Within harmonic transition-state theory on r2SCAN+rVV10//rev-vdW-DF2, H2O* → OH* + H* on Ru(0001) precovered with 1.3 cod nm⁻² (1.59 nm² cell, cod: 1,5-cyclooctadiene) (remark: the same calculation in rev-vdW-DF2 missed its lab check on clean surfaces' barriers) is found to have a log10 kf(200 °C) in s⁻¹ of 6.8, a log10 kf(300 °C) in s⁻¹ of 7.8, a log10 kf(400 °C) in s⁻¹ of 8.5 and a log10 of the reverse rate constant in s⁻¹ at 300 °C, per site at unit coverages of 2.8. the reaction O2* → 2 O* on Al/Cu-terminated θ-CuAl2(101) was studied in harmonic transition-state theory on r2SCAN+rVV10//rev-vdW-DF2 (remark: the same calculation in rev-vdW-DF2 missed its lab check on barriers; it probably has a faster way to split), where its log10 kf(200 °C) in s⁻¹ equals 11.9, its log10 kf(300 °C) in s⁻¹ equals 12.1, its log10 kf(400 °C) in s⁻¹ equals 12.3, its log10 of the reverse rate constant in s⁻¹ at 300 °C, per site at unit coverages equals -34.8 and its log10 of the reactive sticking probability at 300 °C equals 0.0. Within harmonic transition-state theory on rev-vdW-DF2, NH3* dissociating to NH2* + H* on Al/Cu-terminated η2-CuAl(001) (b < c < a) (remark: this method missed its lab check on barriers) is found to have a log10 kf(200 °C) in s⁻¹ of 4.5, a log10 kf(300 °C) in s⁻¹ of 5.9, a log10 kf(400 °C) in s⁻¹ of 6.9, a log10 of the reverse rate constant in s⁻¹ at 300 °C, per site at unit coverages of 2.4 and a log10 of the reactive sticking probability at 300 °C of -0.6. Within harmonic transition-state theory on rev-vdW-DF2, the reaction Rh(hfac)(CO)2* → Rh(hfac)(CO)* + CO* on Rh(111) precovered with 4.5 C2H5 per nm² (1.57 nm² cell, hfac: hexafluoroacetylacetonate) (remark: this method missed its lab check on clean surfaces' barriers; may be too fast, as any rise to the separated fragments isn't counted) is found to have a log10 kf(200 °C) in s⁻¹ of 12.0, a log10 kf(300 °C) in s⁻¹ of 12.1, a log10 kf(400 °C) in s⁻¹ of 12.2 and a common logarithm of the reaction probability per surface collision from the gas phase at 300 °C, layer blocking not included of 0.0. the surface step SiH3Cl* → SiH3* + Cl* on the Si-terminated (011) facet of MnP-structured RhSi (axis convention b < a < c) at 12.6 Si/nm² precoverage (in-plane cell area 1.58 nm²) was studied in harmonic transition-state theory on RPBE//rev-vdW-DF2 (remark: the search may have missed a lower arrangement of the layer; the reactant is unbound in this method, so this means little), where its log10 kf(200 °C) in s⁻¹ equals 4.1, its log10 kf(300 °C) in s⁻¹ equals 5.4 and its log10 kf(400 °C) in s⁻¹ equals 6.3. Within harmonic transition-state theory on RPBE//rev-vdW-DF2, Si2Cl6* dissociation to SiCl2SiCl3* + Cl* on the (111) face of Si-terminated CoSi2 carrying 3.4 acetylacetonate per nm² (1.49 nm² cell, acac: acetylacetonate) (remark: the surface itself rearranges; the layer rearranges into a lower form than its reference; the layer has a lower arrangement that the search missed; counts from the reactant's rearranged layer; the top may be too high, as its layer is in a higher form than the reactant's; the barrier may be too low, as DFT didn't follow the whole path; may be too fast, as any rise to the separated fragments isn't counted; the reactant is unbound in this method, so this means little) is found to have a log10 kf(200 °C) in s⁻¹ of -6.8, a log10 kf(300 °C) in s⁻¹ of -3.4 and a log10 kf(400 °C) in s⁻¹ of -0.9. Within harmonic transition-state theory on rev-vdW-DF2, the loss of one H atom from adsorbed CH2CHC to the Pt(111) surface, leaving CHCHC* and H* (remark: this method missed its lab check on barriers) is found to have a log10 kf(200 °C) in s⁻¹ of 3.1, a log10 kf(300 °C) in s⁻¹ of 4.9, a log10 kf(400 °C) in s⁻¹ of 6.2 and a log10 of the reverse rate constant in s⁻¹ at 300 °C, per site at unit coverages of 6.7. Within harmonic transition-state theory on optB88-vdW//rev-vdW-DF2, dissociation of adsorbed TaF5 into TaF4* and F* on Al-terminated Al3Ta(110) bearing 2.9 C2H5 per nm² (in-plane cell area 1.4 nm²) (remark: the same calculation in rev-vdW-DF2 missed its lab check on clean surfaces' barriers) is found to have a log10 kf(200 °C) in s⁻¹ of 12.1, a log10 kf(300 °C) in s⁻¹ of 12.2, a log10 kf(400 °C) in s⁻¹ of 12.3, a log10 of the reverse rate constant in s⁻¹ at 300 °C, per site at unit coverages of 10.5 and a common logarithm of the reaction probability per surface collision from the gas phase at 300 °C, layer blocking not included of 0.0. BH3* + Cl* → BH2* + HCl* over Ir(111) at an Cl precoverage of 7.8 per nm² (in-plane cell area 1.03 nm²) was studied in harmonic transition-state theory on r2SCAN+rVV10//rev-vdW-DF2 (remark: the same calculation in rev-vdW-DF2 missed its lab check on clean surfaces' barriers; the layer rearranges into a higher form than its reference, and a lower one may exist; the search may have missed a lower arrangement of the layer; further bonds break past the saddle), where its log10(kf/s⁻¹) at 200 °C, per site at unit coverages equals 2.8, its log10(kf/s⁻¹) at 300 °C, per site at unit coverages equals 4.6 and its log10(kf/s⁻¹) at 400 °C, per site at unit coverages equals 5.8. Within harmonic transition-state theory on rev-vdW-DF2, the reaction AlH(CH3)2* → Al(CH3)2* + H* on Al/Ni-terminated NiAl(110) precovered with 1.2 iPr-dad per nm² (1.64 nm² cell, iPr-dad: 1,4-diisopropyl-1,4-diazabutadiene) (remark: this method missed its lab check on clean surfaces' barriers) is found to have a log10 kf(200 °C) in s⁻¹ of 12.7, a log10 kf(300 °C) in s⁻¹ of 12.8, a log10 kf(400 °C) in s⁻¹ of 12.8, a log10 of the reverse rate constant in s⁻¹ at 300 °C, per site at unit coverages of 11.2 and a common logarithm of the reaction probability per surface collision from the gas phase at 300 °C, layer blocking not included of 0.0. the reaction AlH(CH3)2* → Al(CH3)2* + H* on Al-terminated RuAl(100) precovered with 5.6 Cl per nm² (1.07 nm² cell) was studied in harmonic transition-state theory on rev-vdW-DF2 (remark: this method missed its lab check on clean surfaces' barriers; the barrier may be too high, as the path starts above the reactants' lowest state; the search may have missed a lower arrangement of the layer), where its log10 kf(200 °C) in s⁻¹ equals 4.3, its log10 kf(300 °C) in s⁻¹ equals 6.0, its log10 kf(400 °C) in s⁻¹ equals 7.1, its log10 of the reverse rate constant in s⁻¹ at 300 °C, per site at unit coverages equals 4.6 and its common logarithm of the reaction probability per surface collision from the gas phase at 300 °C, layer blocking not included equals 0.0. the reaction BH3* + Cl* → BH2* + HCl* on Mo(321) precovered with 7.2 Cl per nm² (1.11 nm² cell) was studied in harmonic transition-state theory on RPBE//rev-vdW-DF2 (remark: the layer rearranges into a higher form than its reference, and a lower one may exist), where its log10(kf/s⁻¹) at 200 °C, per site at unit coverages equals -5.8, its log10(kf/s⁻¹) at 300 °C, per site at unit coverages equals -2.3, its log10(kf/s⁻¹) at 400 °C, per site at unit coverages equals 0.2 and its log10 of the reverse rate constant in s⁻¹ at 300 °C, per site at unit coverages equals 5.5. Within harmonic transition-state theory on RPBE//rev-vdW-DF2, the surface reaction SiHCl3_ad → SiCl3_ad + H_ad on Si-terminated MoSi2(112) (tetragonal phase) in the presence of 8.1 coadsorbed Cl per nm² (in-plane cell area 1.24 nm²) (remark: the surface itself rearranges; the layer has a lower arrangement that the search missed; the layer rearranges into a higher form than its reference, and a lower one may exist; may include a further rebuilding of the surface; may be too fast, as any rise to the separated fragments isn't counted; the reactant is unbound in this method, so this means little) is found to have a log10 kf(200 °C) in s⁻¹ of -22.9, a log10 kf(300 °C) in s⁻¹ of -16.8 and a log10 kf(400 °C) in s⁻¹ of -12.5. the reaction Ni(iPr-amd)2* + H* → Ni(iPr-amd)* + HiPr-amd* on Ni/Si-terminated NiSi(010) (axes b < a < c) (HiPr-amd: N,N'-diisopropylacetamidine, iPr-amd: N,N'-diisopropylacetamidinate) was studied in harmonic transition-state theory on optB88-vdW//rev-vdW-DF2 (remark: the same calculation in rev-vdW-DF2 missed its lab check on barriers; the surface itself rearranges; the barrier may be far too high, as the path may not begin at the reactant's lowest pose; only an estimate, as no saddle converged), where its log10(kf/s⁻¹) at 200 °C, per site at unit coverages equals -0.2, its log10(kf/s⁻¹) at 300 °C, per site at unit coverages equals 2.1 and its log10(kf/s⁻¹) at 400 °C, per site at unit coverages equals 3.7. the surface dissociation step CH3CCH2* + * → CH2CCH2* + H* on Hf/N-terminated HfN(100) was studied in harmonic transition-state theory on rev-vdW-DF2 (remark: this method missed its lab check on barriers), where its log10 kf(200 °C) in s⁻¹ equals 4.1, its log10 kf(300 °C) in s⁻¹ equals 5.5, its log10 kf(400 °C) in s⁻¹ equals 6.4 and its log10 of the reverse rate constant in s⁻¹ at 300 °C, per site at unit coverages equals 4.2. the reaction Al(CH3)2Cl* → Al(CH3)2* + Cl* on Al/Sc-terminated Al3Sc(111) precovered with 2.5 (MeCp) per nm² (in-plane cell area 2.03 nm²) was studied in harmonic transition-state theory on optB88-vdW//rev-vdW-DF2 (remark: the same calculation in rev-vdW-DF2 missed its lab check on clean surfaces' barriers; the surface itself rearranges; the layer rearranges into a higher form than its reference, and a lower one may exist; may include a further rebuilding of the surface; may be too fast, as any rise to the separated fragments isn't counted), where its log10 kf(200 °C) in s⁻¹ equals 8.5, its log10 kf(300 °C) in s⁻¹ equals 9.1, its log10 kf(400 °C) in s⁻¹ equals 9.6 and its common logarithm of the reaction probability per surface collision from the gas phase at 300 °C, layer blocking not included equals -1.3. Within harmonic transition-state theory on rev-vdW-DF2, CHCHC* → CCHC* + H* on Si-terminated HfSi(210) (b < c < a) (remark: this method missed its lab check on barriers) is found to have a log10 kf(200 °C) in s⁻¹ of 1.4, a log10 kf(300 °C) in s⁻¹ of 3.4, a log10 kf(400 °C) in s⁻¹ of 4.9 and a log10 of the reverse rate constant in s⁻¹ at 300 °C, per site at unit coverages of 7.7. the reaction AlH3(N(CH3)3)* → AlH3* + N(CH3)3* on Al-terminated γ-TiAl(110) precovered with 8.8 Cl per nm² (in-plane cell area 1.37 nm²) was studied in harmonic transition-state theory on optB88-vdW//rev-vdW-DF2 (remark: the same calculation in rev-vdW-DF2 missed its lab check on clean surfaces' barriers; the surface itself rearranges; the layer rearranges into a lower form than its reference; an adsorbed state may be short-lived; it may split as it lands; the layer has a lower arrangement that the search missed; counts from the reactant's rearranged layer; the search may have missed a lower arrangement of the layer; may include a further rebuilding of the surface; the layer is metastable; only an estimate, as no saddle converged; may be too fast, as any rise to the separated fragments isn't counted), where its log10 kf(200 °C) in s⁻¹ equals 1.9, its log10 kf(300 °C) in s⁻¹ equals 4.0 and its log10 kf(400 °C) in s⁻¹ equals 5.5. Within harmonic transition-state theory on r2SCAN+rVV10//rev-vdW-DF2, the reaction NiCp(NO)* → Ni(cyclo[CCHCHCHCH])(NO)* + H* on Si-terminated NiSi2(111) precovered with 15.6 Si per nm² (in-plane cell area 1.15 nm²) (remark: the same calculation in rev-vdW-DF2 missed its lab check on clean surfaces' barriers; the surface itself rearranges; may be too fast, as any rise to the separated fragments isn't counted) is found to have a log10 kf(200 °C) in s⁻¹ of -7.0, a log10 kf(300 °C) in s⁻¹ of -3.6, a log10 kf(400 °C) in s⁻¹ of -1.2 and a log10 of the reactive sticking probability at 300 °C of -7.3. Within harmonic transition-state theory on optB88-vdW//rev-vdW-DF2, *HN(CH3)2 → *N(CH3)2 + *H on Ni2Al3(10-11) (Al-terminated) (remark: the same calculation in rev-vdW-DF2 missed its lab check on barriers) is found to have a log10 kf(200 °C) in s⁻¹ of 7.6, a log10 kf(300 °C) in s⁻¹ of 8.7, a log10 kf(400 °C) in s⁻¹ of 9.4, a log10 of the reverse rate constant in s⁻¹ at 300 °C, per site at unit coverages of 1.2 and a log10 of the reactive sticking probability at 300 °C of 0.0. the surface reaction Si2Cl6* → SiCl2SiCl3* + Cl* over PtSi(011), Si-terminated, axes b < a < c, with a preadsorbed Pt density of 17.7 per nm² (in-plane cell area 1.58 nm²) was studied in harmonic transition-state theory on r2SCAN+rVV10//rev-vdW-DF2 (remark: the same calculation in rev-vdW-DF2 missed its lab check on clean surfaces' barriers; may be too fast, as any rise to the separated fragments isn't counted), where its log10 kf(200 °C) in s⁻¹ equals 9.9, its log10 kf(300 °C) in s⁻¹ equals 10.3, its log10 kf(400 °C) in s⁻¹ equals 10.5 and its log10 of the reactive sticking probability at 300 °C equals 0.0. the surface dissociation step SiF2N(CH3)2* + * → SiFN(CH3)2* + F* on Si/Ti-terminated Ti5Si3(0001) was studied in harmonic transition-state theory on r2SCAN+rVV10//rev-vdW-DF2 (remark: the same calculation in rev-vdW-DF2 missed its lab check on barriers; run without spin, with rev-vdW-DF2's change with spin added; the program warned about an electronic state; the barrier may be too low, as DFT didn't follow the whole path), where its log10 kf(200 °C) in s⁻¹ equals 5.6, its log10 kf(300 °C) in s⁻¹ equals 6.9, its log10 kf(400 °C) in s⁻¹ equals 7.8 and its log10 of the reverse rate constant in s⁻¹ at 300 °C, per site at unit coverages equals -0.7.